Simulation summary

crystal  case  theory  remark  C_Q(⁶⁷Zn) [MHz]
amorphous phase of InGaZnO4 (3 K/ps quench)  Zn atom (bonded to 4 O; 3.36 Å from the defect) at an O vacancy holding two H (charge +2; as one H on metal and a hydroxyl; the missing O was bonded to 2 In and 1 Zn; nearest metals In at 2.1 Å, Zn at 2.1 Å, In at 2.2 Å, Ga at 2.9 Å and Zn at 3.4 Å)  LAK on r2SCAN geometries  such values missed their lab check; a learned potential made the glass  -27.5